Calculated properties

When K$_2$CdSiTe$_4$ (I$\bar{4}$2m) is calculated with r2SCAN+D4 (remark: doubtful: it includes the strain energy of another functional's geometry), the formation energy per atom is -0.74 eV per atom.